DFT results

[LDA] CaN2Zr (R-3m, no. 166): average volume per atom = 12.7 Å³ per atom
[r²SCAN] Gd2Ge2Pd (C2/m, no. 12): ΔE_f = -0.97 eV/atom
[a search for hops corrected in HSE06 (with a learned potential, which alone relaxed some or all structures)] B5LaO10Zn (P2_1/c, no. 14): hydrogen interstitial migration energy along the most favorable pathway (HSE06) = 0.788 eV
[r²SCAN] Ca3Au5 (P-62m), (20-21) surface: surface energy σ = 0.78 J m⁻²